First-principles data

Compound  Symmetry  System  Method  Remark  Result  experiment
Sc3ReOs2Ge2B  #38  -  r2SCAN  -  calculated density 10.57 g cm⁻³; energy above the convex hull of competing phases 49 meV/atom; E_coh 6.18 eV atom⁻¹; density of states at the Fermi level 0.61 per eV per atom  -
Bi2MoO6  Aea2  -  HSE06  -  static relative permittivity 36  -
CdZnInSbTe2  #9  -  HSE06  -  computed bandgap energy 1.3 eV  -
ZnAl3GeN5  P21  -  r2SCAN  without LO-TO splitting  highest phonon wavenumber at q = 0 (without LO–TO splitting) 888 cm^-1  -
LiSbP2S6  #146  -  r2SCAN  -  formation energy from the elements -0.5 eV atom⁻¹  -
FeGa2N3  Pmn21  -  r2SCAN  -  cell volume per atom 11 A^3/atom  -
Ni2MnS3  #160  -  r2SCAN  -  computed bandgap energy 0.8 eV  -
Ta3As2  #139  -  r2SCAN+rVV10  -  magnetic moment per atom 0.0 μ_B/atom  -
TaC  #194  -  r2SCAN+rVV10  -  bulk modulus K 336 GPa  TaC (rock salt, Fm-3m): bulk modulus 283 GPa (single crystal, from measured single-crystal elastic constants)
CsRbZrTe3  P21/c  temperature: 300  r2SCAN  -  lattice thermal conductivity along the c axis at 300 K (BTE, r2SCAN) 0.77 W/m·K  -
CdI2-type GeTe2  -  -  r2SCAN+D4  -  lowest principal plasma energy 3.53 eV; principal plasma energy ratio ħω_p,mid/ħω_p,max 1; total solar absorptance of a smooth, flat surface 46 %; −Re(ε)/Im(ε) at a wavelength of 633 nm 0.00; R(633 nm) 41 %; difference in reflectivity between polarization directions at a wavelength of 633 nm 10 points  -
Zn2SiAs2Se  #119  -  r2SCAN  -  calculated density 4.90 g cm⁻³; energy above the convex hull of competing phases 37 meV/atom; E_coh 3.08 eV atom⁻¹  -